First-principles data

According to GGA-PBE, tetragonal Sc3Y2N5 (I4/mmm) has an a-axis length of 3.328 Å and a unit-cell parameter c of 23.31 Å.

According to DFT-LDA, a wurtzite ZnS(10-10) slab (P63mc) (13.1 Å film) has an ionisation energy of 6.18 eV. Experimentally, ZnS (phase not stated) has an ionisation energy of 7.5 eV.